Simulation summary

formula, symmetry, case, theory, remark, result
WTe2, -, sheet, LDA, -, calculated minimum vertical band gap 1.206 eV
Nb2WVO8, "Cmm2, #35", -, SevenNet-l3i5 (machine-learned potential), without LO-TO splitting, ω_max(Γ) 748 cm-1
TiW, Cmmm, +3% uniaxial strain along [010], EAM (force field), -, mean atomic volume 17.1 Å3/atom
VMoZn6, "P4/mmm, #123", "ε_biax = +2.4% in the (100) plane, all other strains zero", GGA-PBEsol, -, density of states within about 0.2 eV of the Fermi energy 0.329 states/eV per atom; strain energy 12.00 meV/atom; average of the two in-plane principal stresses (tension taken as positive) 7.133 GPa